| Compound | Symmetry | Functional | E_f [eV/atom] |
|---|---|---|---|
| lithium iron selenide LiFeSe2 | #156 | r²SCAN+rVV10 | -0.7 |